First-principles data

When a (10-10)-oriented GaIrV surface (P-62m) (6.2 Å film) is calculated with r²SCAN, the work function is 4.64 eV.

We ran TM on a (100) film of iridium monoboride (about 8 Å thick, with Pt for the outermost Ir) and found that its work function is 5.09 eV.

When a (101) film of InAg2Sr2 (about 9 Å thick (on the ordered crystal's own axes)) is calculated with GGA-PBEsol, the work function is 2.71 eV.

We ran HSE on a (11-20) film of AlAg2Ba (about 11 Å thick (on the ordered crystal's own axes), with Li for the outermost Ag) and found that its work function is 2.93 eV.

When a (1 1 0)-oriented Pt4Co3W2 surface (C2/m) (10.3 Å film) is calculated with HSE (remark: doubtful), the work function is 4.40 eV.

We ran r²SCAN on a (101) film of Al5Co4Ru (about 11 Å thick ({510} on the underlying cubic axes), with Cu for the outermost Al) (remark: doubtful) and found that its work function is 4.37 eV.

We ran r²SCAN on a (1 1 0)-oriented AlPtLi2 surface (F-43m) (6.4 Å film) and found that its work function is 3.80 eV.

We ran rMS-RPBEl on a (1 1 0)-oriented AlIr3V2 surface (P4/mmm) (3.9 Å film) and found that its work function is 4.73 eV.

When a (1 0 0)-oriented ScYTe surface (P4/nmm) (10.5 Å film) is calculated with HSE, the work function is 3.34 eV.

When a (10-10)-oriented Ga5RhZr3 surface (P-62m) (17.2 Å film) is calculated with r²SCAN, the work function is 3.59 eV.

We ran GGA-PBEsol on a (10-10)-oriented Sn6InCu3Au2 surface (P-3m1) (11.2 Å film) and found that its work function is 4.26 eV.

When a (1 0 0)-oriented Al2Au2Sr surface (I4/mmm) (6.5 Å film) is calculated with GGA-PBEsol, the work function is 3.63 eV.

We ran r²SCAN on a (0 1 0)-oriented MoCS surface (Cmc21) (5.0 Å film) and found that its work function is 4.64 eV.

When a (1 0 0)-oriented Sn2AuPdSr surface (P4/nmm) (9.3 Å film) is calculated with HSEsol, the work function is 4.08 eV.

When a (1 0 1)-oriented AuCo2Hf2 surface (P4/mbm) (10.2 Å film) is calculated with r2SCAN+rVV10, the work function is 3.83 eV.

We ran HSE on the (110) surface of Mg2CuAl (P4mm) (8.5 Å film) (remark: doubtful) and found that its work function is 3.85 eV.

We ran HSEsol on a (1 0 0)-oriented Ag4Pd5 surface (I4/mmm) (16.8 Å film) and found that its work function is 4.58 eV.

We ran GGA-PBEsol on a (0 1 0)-oriented Nb2Ta surface (Cmmm) (13.9 Å film) and found that its work function is 4.71 eV.

When a (1 1 0)-oriented FeMnTa2 surface (P4/mmm) (6.4 Å film) is calculated with GGA-PBEsol, the work function is 4.70 eV.

When a (11-20) film of Sn2Zn2LaMg2 (about 9 Å thick (on the ordered crystal's own axes)) is calculated with HSE, the work function is 3.89 eV.

When a (1 1 0)-oriented Al2CuPt3 surface (P4/mmm) (6.0 Å film) is calculated with HSE, the work function is 4.91 eV.

When a (1 1 0)-oriented Fe4MoV5 surface (P4/mmm) (6.2 Å film) is calculated with vdW-DF2 (remark: doubtful), the work function is 4.93 eV.

We ran r²SCAN on the (10-10) surface of MnCu4In (P63mc) (8.4 Å film) and found that its work function is 4.41 eV.

When the (010) surface of CrIr5 (Cmmm) (11.4 Å film) is calculated with GGA-PBEsol, the work function is 5.37 eV.

When a (0 1 0)-oriented CoVGe surface (Pnma) (7.3 Å film) is calculated with GGA-PBEsol, the work function is 4.75 eV.

We ran PBEsol+D3 on the (110) surface of rock-salt ZnO (Fm-3m) (9.1 Å film) and found that its work function is 5.24 eV. In the lab, ZnO (wurtzite, P63mc) shows a work function of 4.5 eV (nominal, varies with doping and surface).

We ran GGA-PBEsol on the (010) surface of VPd11 (Cmmm) (11.6 Å film) and found that its work function is 5.07 eV.

We ran LDA on a (1 0 0)-oriented RhBaGe3 surface (I4mm) (4.5 Å film) and found that its work function is 3.34 eV.

When a (11-20)-oriented NbZrCAs surface (P-3m1) (5.0 Å film) is calculated with BEEF-vdW, the work function is 4.15 eV.

We ran HISS on a (0 1 0)-oriented CuV3 surface (Cmmm) (7.8 Å film) and found that its work function is 4.40 eV.

We ran LDA on a (0 0 1)-oriented Zn4Ni2Y surface (P42/mnm) (6.0 Å film) and found that its work function is 3.81 eV.

We ran GGA-PBEsol on a (10-10) film of chromium monogermanide (about 12 Å thick, with Ga for the outermost Ge) and found that its work function is 4.63 eV.